DFT results

GGA-PBEsol gives Al2S2Te (I41md) a c33 of 52.08 GPa, a c44 of 21.84 GPa, a highest Γ-point phonon frequency of the simulation cell of 474.5 1/cm, a polycrystalline Poisson's ratio ν (Hill average) of 0.209, a polycrystalline longitudinal sound velocity of 4.083 km/s and a transverse acoustic velocity v_T in polycrystalline form of 2.475 km/s.

GGA-PBEsol gives La2PtAl6Si4 (R-3m) a c33 of 150.1 GPa, a c44 of 45.81 GPa, a polycrystalline Poisson's ratio ν (Hill average) of 0.275, a polycrystalline longitudinal sound velocity of 5.683 km/s, a transverse acoustic velocity v_T in polycrystalline form of 3.165 km/s and a Debye temperature derived from elastic moduli of 384.7 K.

HSE predicts that Ba3InSb2O9 (P-3m1) has a c33 of 252.3 GPa, a c44 of 83.91 GPa and a polycrystalline Poisson's ratio ν (Hill average) of 0.257.

GGA-PBEsol predicts that TiRu2Ni3Al4 (P4mm) has a c33 of 280.9 GPa, a c44 of 106.9 GPa, a polycrystalline Poisson's ratio ν (Hill average) of 0.285, a polycrystalline longitudinal sound velocity of 6.714 km/s, a transverse acoustic velocity v_T in polycrystalline form of 3.681 km/s and a Debye temperature derived from elastic moduli of 524.4 K.

GGA-PBEsol predicts that Sc2GaSn3 (I41/amd) has a c33 of 128.6 GPa, a c44 of 45.59 GPa, a polycrystalline Poisson's ratio ν (Hill average) of 0.234, a polycrystalline longitudinal sound velocity of 4.548 km/s, a transverse acoustic velocity v_T in polycrystalline form of 2.682 km/s and a Debye temperature derived from elastic moduli of 318.4 K.

HSE gives TiTa5Pt2 (P-4m2) a c33 of 454.4 GPa, a c44 of 94.73 GPa, a polycrystalline Poisson's ratio ν (Hill average) of 0.279, a polycrystalline longitudinal sound velocity of 4.906 km/s, a transverse acoustic velocity v_T in polycrystalline form of 2.715 km/s and a Debye temperature derived from elastic moduli of 350.8 K.

GGA-PBEsol predicts that ZrPdSi (P-62m) has a c33 of 253.5 GPa, a c44 of 114.1 GPa, a polycrystalline Poisson's ratio ν (Hill average) of 0.296, a polycrystalline longitudinal sound velocity of 6.062 km/s, a transverse acoustic velocity v_T in polycrystalline form of 3.266 km/s and a Debye temperature derived from elastic moduli of 429.7 K.

GGA-PBEsol predicts that Ag5Cu3 (I4mm) has a c33 of 147.4 GPa, a c44 of 62.00 GPa, a polycrystalline Poisson's ratio ν (Hill average) of 0.371, a polycrystalline longitudinal sound velocity of 4.207 km/s, a transverse acoustic velocity v_T in polycrystalline form of 1.903 km/s and a Debye temperature derived from elastic moduli of 260.7 K.

GGA-PBEsol predicts that Ag3AsS4 (I-42m) has a c33 of 76.17 GPa, a c44 of 18.07 GPa, a polycrystalline Poisson's ratio ν (Hill average) of 0.398, a polycrystalline longitudinal sound velocity of 4.096 km/s, a transverse acoustic velocity v_T in polycrystalline form of 1.688 km/s and a Debye temperature derived from elastic moduli of 203.4 K.

GGA-PBEsol gives La2RuNi3Si4 (P-4m2) a c33 of 202.3 GPa, a c44 of 97.46 GPa and a polycrystalline Poisson's ratio ν (Hill average) of 0.261.

GGA-PBEsol predicts that Hf2Ni3CuAl2 (P3m1) has a c33 of 280.5 GPa, a c44 of 73.02 GPa, a polycrystalline Poisson's ratio ν (Hill average) of 0.286, a polycrystalline longitudinal sound velocity of 5.355 km/s, a transverse acoustic velocity v_T in polycrystalline form of 2.932 km/s and a Debye temperature derived from elastic moduli of 401.7 K.

GGA-PBEsol predicts that CrNi5Zn4 (P4/mmm) has a c33 of 232.4 GPa, a c44 of 123.0 GPa, a polycrystalline Poisson's ratio ν (Hill average) of 0.312, a polycrystalline longitudinal sound velocity of 5.742 km/s, a transverse acoustic velocity v_T in polycrystalline form of 2.999 km/s and a Debye temperature derived from elastic moduli of 445.0 K.

GGA-PBEsol predicts that TaNb2CrN2 (P4/nmm) has a c33 of 447.0 GPa, a c44 of 101.7 GPa, a polycrystalline Poisson's ratio ν (Hill average) of 0.311, a polycrystalline longitudinal sound velocity of 6.616 km/s, a transverse acoustic velocity v_T in polycrystalline form of 3.462 km/s and a Debye temperature derived from elastic moduli of 504.5 K.

vdW-DF2 predicts that ZrCoGe (P4/nmm) has a c33 of 237.3 GPa, a c44 of 56.43 GPa, a polycrystalline Poisson's ratio ν (Hill average) of 0.274, a polycrystalline longitudinal sound velocity of 5.361 km/s, a transverse acoustic velocity v_T in polycrystalline form of 2.990 km/s and a Debye temperature derived from elastic moduli of 386.1 K.

GGA-PBEsol predicts that LaPd4Al2 (I4/mmm) has a c33 of 225.3 GPa, a c44 of 33.34 GPa, a highest Γ-point phonon frequency of the simulation cell of 379.7 1/cm, a polycrystalline Poisson's ratio ν (Hill average) of 0.380, a polycrystalline longitudinal sound velocity of 4.615 km/s and a transverse acoustic velocity v_T in polycrystalline form of 2.029 km/s.

GGA-PBEsol predicts that Ta2Pd3 (I4/mmm) has a c33 of 316.3 GPa, a c44 of 115.7 GPa, a polycrystalline Poisson's ratio ν (Hill average) of 0.334, a polycrystalline longitudinal sound velocity of 4.730 km/s, a transverse acoustic velocity v_T in polycrystalline form of 2.362 km/s and a Debye temperature derived from elastic moduli of 316.1 K.